DFT results

[DFT-r2SCAN] Y₂ScNi₃Si₃ (yttrium scandium nickel silicide) [P6̄m2]: ΔHf = -0.83 eV atom⁻¹